With SevenNet-0 (machine-learned potential), we obtain for orthorhombic Al$_{3}$Si$_{5}$N$_{9}$O (space group Pbcm) an enthalpy of formation of -1.1 eV atom⁻¹.